Computed values

## monoclinic Cu$_{2}$SiS$_{3}$ in Cc, No. 9, under biaxial strain of +3% in the (001) plane
r²SCAN results
low-frequency dielectric constant: 9.9